## two-step thermal ALD cycle Ni(dmap)2 → O3 depositing Ni on Ni(111), doses: 10 Pa for 2 s then 100 Pa for 10 s, with 5 s purges, dmap: 1-dimethylamino-2-propoxide
a mean-field microkinetic model on r²SCAN+rVV10//rev-vdW-DF2 (worse than guessing on published processes) results
remark: this model missed its lab check; the growth of metal is probably false, as such processes give oxides; the model has no sink for the precursor's carbon, so any that stays limits growth; saturation is unsure, as dense layers rebuild the surface; self-limited growth, with solid NiO favoured
net areal density of Ni atoms added per cycle at 200 °C: 2.9 atoms/nm²